First-principles data

Ti(CH3NCH2)(N(CH3)2)3 adsorbed on the mixed Si/Ti termination of Ti5Si3(0001) | rev-vdW-DF2 (remark: the program warned about an electronic state; some starts fell apart, so it may be short-lived) | shortest Ti–Si bond length between adsorbate and surface: 2.86 Å | shortest bond between an Ti atom of the adsorbate and an Ti atom of the surface: 3.25 Å | shortest C–Ti bond length between adsorbate and surface: 2.28 Å | shortest H–Ti bond length between adsorbate and surface: 2.06 Å | shortest N–Ti bond length between adsorbate and surface: 2.07 Å | maximum Ti-N bond length within the adsorbate: 2.21 Å